Task: estimate the BLYP result for Ba4Pt2AuZn (P-6m2).
Answer: average DOS within approximately ±0.4 eV of the Fermi level 0.632 states/eV per atom

Task: estimate the SevenNet-0 (machine-learned potential) result for Pd2Pt2NiCu3 (P4mm) (superlattice period 1 + 1).
Answer: Debye temperature Θ_D from the average sound velocity 287.7 K

Task: estimate the GGA-PBEsol result for TaTiW2 (Pmmm) (3 + 3 superlattice).
Answer: reflectance R at λ = 589 nm 50.55 %, optical constant n at 589 nm 3.004, optical extinction coefficient at a wavelength of 589 nm 2.875, optical constant n at 193 nm 1.090 and optical extinction coefficient at a wavelength of 193 nm 3.054

Task: estimate the r²SCAN result for LaPdGa2Si (Imm2).
Answer: average DOS within approximately ±0.4 eV of the Fermi level 0.258 states/eV per atom

Q: What does mBJ give for MgSiO3 post-perovskite (Cmcm) (remark: doubtful)?
A: The hole effective mass (harmonic mean over directions) is 1.329 m₀.

Q: What does GGA-PBEsol give for Cs2SnGeCl2Br4 (Cm) (superlattice period 1 + 1)?
A: The volume is 34.8 Å^3/atom.

Task: estimate the GGA-PBEsol result for HfZrGe2 (P21/m) (superlattice period 4 + 4).
Answer: volume 18.1 Å^3/atom

Task: estimate the PBEsol+DMFT result for Ba2TaNbO6 (Pmma) (superlattice period 2 + 2).
Answer: largest persistent d-electron local moment in the paramagnet 0.240 μ_B, maximum equal-time d-shell moment 1.524 μ_B and mass enhancement m*/m 1.158

Task: estimate the GGA-PBEsol result for CsGdSe2 (R-3m).
Answer: net magnetic moment μ 1.75 μB/atom

Q: What does HSE give for Gd2VAsO8 (I-4m2) (1 + 1 superlattice) (remark: doubtful: it includes the strain energy of another functional's geometry)?
A: The enthalpy of formation is -2.78 eV/atom.

Q: What does HSE give for RbAuC2 (P4/mmm)?
A: The strong-absorption onset (α = 10 μm⁻¹) is 3.218 eV, the reflectance R at λ = 589 nm is 12.15 %, the optical constant n at 589 nm is 2.070, the optical extinction coefficient at a wavelength of 589 nm is 0.000, the optical constant n at 193 nm is 1.324 and the optical extinction coefficient at a wavelength of 193 nm is 0.774.

Task: estimate the r²SCAN result for LaCuO3 (R-3c) (remark: doubtful: it includes the strain energy of another functional's geometry).
Answer: enthalpy of formation -2.29 eV/atom

Q: What does r²SCAN give for MgHfZrIn (Pmmm) (2 + 2 superlattice)?
A: The enthalpy of formation is -0.17 eV/atom.

Q: What does BEEF-vdW give for InAu2Bi (Amm2)?
A: The volume is 24.8 Å^3/atom.

Task: estimate the HISS result for NbVC2 (P4/mmm) (superlattice period 1 + 1).
Answer: theoretical band gap E_g 0.00 eV

Q: What does r²SCAN give for Ti4AlGaO2 (P-6m2) (superlattice period 1 + 1)?
A: The enthalpy of formation is -1.61 eV/atom.